| formula | space group | case | method | result |
|---|---|---|---|---|
| tetragonal CaAu4Cd2 | #139 | platinum substitutional on gold, sublattice concentration 1/16 | MS-B86bl | N(E) within ~0.4 eV of EF 0.292 states/eV per atom |
| Hf2Cu3Ga | Fmmm | neutral Hf vacancy (next to 8 Cu, 4 Ga and 2 Hf), 36-atom cell | GGA-PBEsol | N(E) within ~0.4 eV of EF 0.627 states/eV per atom |
| hexagonal La7Ir3 | #186 | - | r2SCAN meta-GGA | N(E) within ~0.4 eV of EF 1.020 states/eV per atom |
| tetragonal TaMo | #99 | - | TASK | N(E) within ~0.4 eV of EF 0.631 states/eV per atom |
| Cu3AsS4 | I-42m | Pd substituting for As, 1 in 4 | GGA-PBEsol | N(E) within ~0.4 eV of EF 0.369 states/eV per atom |
| trigonal K3ScTa2O9 | #164 | neutral tantalum-site vacancy, supercell size: 30 atoms | vdW-DF | N(E) within ~0.4 eV of EF 0.538 states/eV per atom |
| hexagonal Ti4AuSiN2 | #187 | - | GGA-PBEsol | N(E) within ~0.4 eV of EF 0.494 states/eV per atom |
| rhombohedral ordered ScAs0.5Sb0.5 | #166 | germanium substitutional on antimony, sublattice concentration 1/7 | HSE06 hybrid DFT | N(E) within ~0.4 eV of EF 0.153 states/eV per atom |
| orthorhombic PtAu3 | #25 | zinc substitutional on platinum, sublattice concentration 1/8 | HSE06 hybrid DFT | N(E) within ~0.4 eV of EF 0.290 states/eV per atom |
| cubic Hf3Zn3N | #227 | platinum substitutional on zinc (6-fold site), sublattice concentration 1/12 | GGA-PBEsol | N(E) within ~0.4 eV of EF 0.559 states/eV per atom |
| Au8Cu4Bi | C2/m | neutral Au vacancy (site 2 of 4), 26-atom cell | r2SCAN+SOC | N(E) within ~0.4 eV of EF 0.355 states/eV per atom |
| D019 Ti3In | - | cobalt substitutional on titanium, sublattice concentration 1/18 | r2SCAN meta-GGA | N(E) within ~0.4 eV of EF 0.940 states/eV per atom; spin polarization near EF -0.25 %; total magnetic moment per cell 4.57 μB; maximum local spin moment 1.784 μB |